Computed values

Crystal & Space group & System & Functional & Remark & Result \\
\hline
YbFe$_{3}$NiSb$_{12}$ & R$\bar{3}$ & - & r²SCAN & - & atomic volume 22.3 Å³ per atom \\
NOBF$_4$ & P2$_1$2$_1$2$_1$, #19 & (011) slab & r2SCAN+rVV10 & - & surface energy 0.28 J m-2 \\
Hg$_2$MgEr & Fm-3m, #225 & - & r²SCAN & - & crystallographic density D$_x$ 11.15 g cm⁻³; density of states at the Fermi level 0.297 per eV per atom \\
NpWO6 & I4/m & - & r2SCAN+U & - & magnetic moment 0.00 μ_B/atom \\
SnPbSe$_2$ & P2$_1$/c, #14 & - & r2SCAN+rVV10 & - & K$_0$ 33 GPa \\
Nb$_5$LuC$_6$ & C2/m, #12 & - & r²SCAN & - & crystallographic density D$_x$ 8.48 g cm⁻³; formation energy with respect to competing phases -8 meV/atom; cohesive energy 7.51 eV per atom; density of states at the Fermi level 0.29 per eV per atom \\
Sn$_2$SbTe$_2$ & R-3m, #166 & - & r2SCAN+rVV10 & - & atomic volume 32.3 Å³ per atom \\
NiNbVO6 & C2/m & - & r²SCAN & without LO-TO splitting & highest optical phonon frequency at Γ 884 cm-1 \\
SnGa$_3$LiP$_4$ & P3m1, #156 & - & r2SCAN+rVV10 & - & ΔE$_f$ -0.45 eV per atom \\
BiNiO4 & I41md & - & Boltzmann equation in r2SCAN+U & without scattering by spins & κ$_L$,max/κ$_L$,min at 300 K from the r²SCAN+U phonon BTE 1.56; r2SCAN+U BTE phonon thermal conductivity κ$_{ph}$ in the direction of poorest heat conduction at 300 K 6.53 W/m-K; average κ$_{lat}$ (r2SCAN+U, 300 K) 7.74 W/m-K \\
Zr$_5$KN$_6$ & P-3m1, #164 & - & r²SCAN & - & magnetic moment 0.00 μ_B/atom \\
MgIrAs & C2/m & - & r2SCAN+rVV10 & - & ΔE$_f$ -0.37 eV per atom \\
Si$_{13}$F$_{42}$ & Pm, #6 & - & an independent-particle absorption spectrum (r2SCAN, shifted to HSE06's gap) & - & computed offset of the absorption edge above E$_g$ 0.00 eV; double refraction for 589 nm light 0.212; refractive index at a wavelength of 589 nm 1.37 \\
V4NiB4 & Immm & - & r²SCAN & - & crystallographic density D$_x$ 6.13 g cm⁻³; formation energy with respect to competing phases 61 meV/atom; cohesive energy 6.10 eV per atom; density of states at the Fermi level 0.51 per eV per atom \\
HgAg$_2$SiTe$_2$Se$_2$ & C2, #5 & - & r2SCAN+rVV10 & - & atomic volume 27.6 Å³ per atom \\
MoCoHg$_2$O$_6$ & P-1, #2 & - & r2SCAN+U & - & ΔE$_f$ -1.23 eV per atom \\
Ag2BeSiO4 & C2221 & - & r²SCAN & - & ΔE$_f$ -1.92 eV per atom \\
Ti2FeNiSb2 & I-42d & - & LAK & - & atomic volume 18.1 Å³ per atom \\
YTaRu4Sn2 & R-3m & - & r²SCAN & - & atomic volume 16.8 Å³ per atom \\
Hf$_6$CCl$_{12}$ & R-3, #148 & - & r²SCAN & - & magnetic moment 0.00 μ_B/atom \\
Al$_{2}$BiSb$_{2}$ & P3m1 & - & r²SCAN & - & ΔE$_f$ -0.19 eV per atom \\
PtBe$_3$Te$_4$ & P4$_2$/mmc, #131 & - & r2SCAN+rVV10 & - & crystallographic density D$_x$ 6.54 g cm⁻³; formation energy with respect to competing phases 85 meV/atom; cohesive energy 3.87 eV per atom \\
Ba3CrO5 & P4/ncc & temperature: 600 & Boltzmann equation in r2SCAN+U & - & average phonon linewidth-to-frequency ratio at 600 K from the Boltzmann transport equation with r2SCAN+U 14.9 % \\
Be2GeO4 & P21/c & - & HSE06 & - & computed E$_g$ 6.39 eV \\